| compound | symmetry | system | method | remark | result |
|---|---|---|---|---|---|
| ordered GaTe0.5Se0.5 | C2/m, #12 | sheet, 3-layer stack | r2SCAN+rVV10 | - | ionization energy 5.24 eV |
| Cu14AuRh | Amm2, #38 | neutral Cu vacancy (V_Cu) (site 7 of 7), supercell of 48 atoms | HISS | - | density of states within about 0.4 eV of the Fermi level 0.246 states/eV per atom |
| NbSe2 | P63/mmc | Bi substituting for Nb (site 2 of 2), 1 in 12 | rev-vdW-DF2 | doubtful: it includes the strain energy of another functional's geometry | substitution energy 3.50 eV |
| NiYF5 | C2/c, #15 | (100) surface, film thickness 8.1 Å | r2SCAN+rVV10 | not the ground state | calculated band gap 2.60 eV |
| Pb6STe5 | P-3m1 | (10-10) surface, 7.8 Å film | DFT (LDA) | - | ionization energy 4.72 eV |
| Pb2CdS3 | Immm | - | DFT-PBEsol | doubtful | mean electronic relative permittivity 14.47; long-wavelength refractive index (mean over directions) 3.804 |
| TaSr2NO3 | Cmcm, #63 | - | DFT-PBEsol | - | calculated widest gap near the Fermi level 0.977 eV; calculated gap between filled and empty levels 0.977 eV |
| Na6AsPS8 | Pm, #6 | - | DFT-PBEsol | doubtful | mean electron mass 1.85 m_e |
| Hf2ZrC2N | P-3m1 | - | r2SCAN+SOC | doubtful: it includes the strain energy of another functional's geometry | energy of formation -1.43 eV/atom |
| In2Sr3As4 | C2/m, #12 | (010) surface, film thickness 8.7 Å | DFT-PBEsol | - | electron affinity 3.31 eV |
| Zr3Mn2S8 | C2/m, #12 | - | GAM | - | volume 22.7 Å³/atom |
| Hf3SiO8 | P-43m, #215 | neutral O vacancy (V_O) (4-fold site), pure-element reservoirs, 48-atom supercell | DFT (LDA) | doubtful: it includes the strain energy of another functional's geometry | defect formation energy 6.63 eV |
| AgCo5Ti4 | P4/mmm, #123 | (110) surface, film thickness 6.3 Å | DFT-PBEsol | - | work function 4.44 eV |
| SnIrS4 | C2/m, #12 | sheet, 2-layer stack | r2SCAN+SOC | - | work function 6.43 eV |
| Ni3Pt4V | I4/mmm, #139 | neutral interstitial H atom (H_i), supercell of 32 atoms | DFT-PBEsol | - | density of states within about 0.4 eV of the Fermi level 1.251 states/eV per atom; spin polarisation near the Fermi level -12.75 %; largest spin moment on one atom 0.379 μB |
| Ag2La4As4SO | Cm, #8 | - | SevenNet-0 (machine-learned potential) | - | bulk modulus 58 GPa |